Calculated properties

| Formula | Space group | Case | Method | Remark | Result |
|---|---|---|---|---|---|
| SiCl4 on GaN(10-10) with each top-layer Ga capped by one F and each top-layer N by one H | - | coverage 1.01 per nm², reacted: split into SiFCl3 (with F from the surface, unbound) and Cl (on Ga), 1 Si-Cl bond opened | ωB97M-V//r²SCAN+rVV10 | not checked against measurements; other products may be lower | reactive adsorption energy from the gas (negative if exothermic) -1.49 eV |
| SiHI3_ad → SiI3_ad + H_ad on TiSi2(021) (C49 phase, Si termination, axes b > c > a) | - | - | harmonic transition-state theory on RPBE//rev-vdW-DF2 | - | log10 of the reaction probability per collision from the gas (300 °C) -9.6 |
| the gas-phase dissociative electron attachment e⁻ + W(NtBu)2(NMe2)2 → W(NtBu)(NMe2)2 + NtBu⁻ | - | - | r²SCAN-D4//ωB97X-D3(BJ) | not checked against measurements | thermochemical threshold energy at 0 K 5.13 eV |
| isolated Ru adatom on a monolayer of Ni grown pseudomorphically on Ru(0001) | - | - | DFT-PBEsol | the same calculation in r2SCAN+rVV10 missed its lab check on metal adatoms; the added element's arrangement is assumed; one such structure, met by chance | adsorption energy from the free atom, once it has entered or rearranged the surface -6.421 eV |
| indium gallium oxide (amorphous, 1 In per 2 Ga) | - | In atom (with a share of the trapped electrons; neighbours O at 2.01, 2.10 and 2.22 Å; nearest metal Ga at 2.49 Å; 2.19 Å from the defect) at an O vacancy (charge 0; the missing O was bonded to 1 In and 2 Ga; nearest metals Ga at 1.6 Å, Ga at 1.8 Å, In at 2.2 Å, Ga at 3.2 Å and Ga at 3.5 Å) | HSE06 on r²SCAN geometries | such values missed their lab check, which had only other elements; a learned potential made the glass | quadrupole coupling C_Q of ¹¹⁵In -523 MHz; field-gradient asymmetry η 0.30 |
| CoSi2 | Fm-3m, #225 | unsupported (100) film with a thickness of 1.24 nm, made, 9-layer slab, Si-terminated on both sides | RPBE on rescaled r²SCAN geometries | - | density of states at the Fermi level 0.523 states/(eV atom) |
| amorphous Si3N4 with surface densities of 4.3 NH2 and 4.3 NH per nm² | - | Hf(NO3)4 adsorbed on a full inhibitor layer of acetylacetone (enol) (bound by Hacac + NH2* → C5H7O2* + NH3; 3.4 per nm²), less one molecule per cell,, 1.16 nm² slab cell, gas phase at 10 Pa | transition-state theory on optB88-vdW//r²SCAN+rVV10 | not checked against measurements; one patch of a glass that a learned potential made; the slab has a lower form; with estimated vibrations | log10 of the equilibrium fractional coverage by the intact molecule, ignoring reactions (250 °C) -0.2 |
| α-cristobalite SiO2(101) with 4.9 single silanols per nm² | - | reaction O-SiH2(NEt2)* + NH3 → O-SiH2(NH2)* + HNEt2 (co-reactant's ligand exchange; following O-H* + SiH2(NEt2)2 → O-SiH2(NEt2)* + HNEt2; the grafted Si is bonded to one O of the surface), 1.63 nm² cell | r²SCAN+rVV10 | this method missed its lab check on barriers; a higher saddle may lie on the way; the saddle covers only part of the step | activation barrier (from the adsorbed state) 0.60 eV; transition-state energy (relative to the separated reactants) 0.03 eV; reverse barrier (from the adsorbed products) 0.43 eV; overall barrier (largest rise from any state to a later one, desorption included) 0.67 eV |
| 4H-SiC | - | antimony substituting for carbon, 4H polytype, C(h) site, neutral charge state, 1 unpaired electron, defect concentration 1×10²⁰ cm⁻³, directionally averaged | PBEsol (partly with r²SCAN force constants) + T-matrix and Boltzmann transport | the same calculation in r2SCAN missed its lab check; leaves out scattering by the defect's spin or reorientation; from a small supercell, whose images affect the defect strongly; sensitive to a small gap between the defect's levels | lattice thermal conductivity at 300 K (with only the defect's mass change) 148 W/(m K); lattice thermal conductivity at 300 K (with only the defect's force-constant change) 217 W/(m K) |
| InGaZnO4 | P2/m, #10 | tin-vacancy pair (Sn_In–V_Ga), Ga and Zn ordered in rows, charge -1, spin 1/2, on the In site with 6 O at a mean 2.19 Å, about C1 symmetry, nucleus: Zn with 4 O at 1.95 to 2.01 Å, 1.98 Å from the atom with the most spin | r²SCAN on HSE06 geometries | - | net spin on the atom (in its Voronoi cell) 0.017 electrons |
| hydroxylated α-Al2O3(0001), with 15.3 bridging OH per nm² | - | recoil ejection of OH from the surface, kick along the outward normal to the group OH as a whole, which has 2 O-Al bonds to the surface and whose O lies 0.86 Å below the highest atom, 1.37 nm² cell at 0 K | r²SCAN+rVV10 on r²SCAN geometries | not checked against measurements | frozen-atom removal energy (to take neutral OH far away with every atom frozen) 6.88 eV |
| transition state for H penetration into the Ir(111) surface | - | 1.7 H atoms per nm², between the lowest-energy site up to 2.15 Å below the surface and the lowest-energy site 2.15–4.3 Å below it | rev-vdW-DF2 | - | height of H above the clean surface's top atoms -2.09 Å; distance from H to the nearest Ir 1.70 Å; Bader charge of H -0.10 e |
| gas-phase reaction e + V(SH) → V⁺ + SH + 2e | - | - | CCSD(T)//ωB97X-D3(BJ) | not checked against measurements | thermochemical threshold energy at 0 K 9.91 eV |
| the gas-phase dissociation Rh(CO)2 → Rh(CO) + CO | - | - | PBE0-D3(BJ)//ωB97X-D3(BJ) | not checked against measurements | bond dissociation energy at 0 K 1.66 eV |
| Σ3 [1-10] tilt ATGB in fcc Rh with (441) and (225) terminating planes | - | - | DFT (r2SCAN) | this method missed its lab check | grain boundary energy 0.733 J/m²; excess volume per area 0.16 Å |
| Si | Fd-3m, #227 | Bi_Si at the ESF on the (111) plane, charge 0, carrier retained (heavily doped case), bulk site taken as zero | HSE06 on r²SCAN geometries (VASP) | not checked against measurements; the cell has little or no gap | site energy (1.2 Å from the fault's middle, in cubic stacking) -0.013 eV; site energy (2.0 Å from the fault's middle, in hexagonal stacking) -0.030 eV; site energy (4.3 Å from the fault's middle, in hexagonal stacking) -0.036 eV |